Computed values

1. Hf2Si (I4/mcm, #140): r2SCAN net magnetization 0.00 μB/atom
2. Al4ZnFeMn9B10 (Amm2, #38): r2SCAN E_form -0.36 eV atom⁻¹
3. Rh4O3 (P2/c, #13): r2SCAN E_form -0.54 eV atom⁻¹
4. BeB2O4 (Pna21), (211) surface: r2SCAN (remark: may be polar) surface energy σ 1.56 J/m²
5. Ti3O5 (Cm, #8): r2SCAN+U net magnetization 0.00 μB/atom
6. VMnMg2O4 (R-3m, #166): r2SCAN+U average volume per atom 9.9 Å³ per atom
7. Al4Mo3Ti9 (P4/mmm, #123): r2SCAN E_form -0.32 eV atom⁻¹
8. BaYCuO3 (C2/m): r2SCAN theoretical density 5.55 g/cm³, energy above the lowest-energy combination of other phases 79 meV/atom, atomization energy per atom 5.73 eV atom⁻¹
9. Rh2Fe2ThYGeSi3 (P4mm, #99), double counting: fixed, bands: pbesol, kelvin: 600: PBEsol+DMFT at 600 K with a fixed double counting, paramagnetic paramagnetic DMFT band gap 0.0 eV, mass enhancement m*/m from DFT+DMFT 2.40, Sommerfeld constant per formula unit calculated within DMFT 59.2 mJ/(mol K²), largest screened local moment along one axis from paramagnetic DMFT 1.50 Bohr magnetons, maximum DMFT instantaneous local moment √⟨m_z²⟩ 2.19 Bohr magnetons
10. Al2RhFe (001) (Pmmn, #59): r2SCAN E_vac − EF 3.07 eV
11. Si2CO6 (P21/c): r2SCAN+rVV10 average volume per atom 13.6 Å³ per atom
12. Pt2CoFe (P4/mmm, #123): r2SCAN maximum magnetic moment on an individual atom 3.37 Bohr magnetons, μ0M 1.27 T, Fermi-level spin polarization magnitude 34 %, lowest energy among non-FM spin configurations, referenced to FM 22 meV per magnetic atom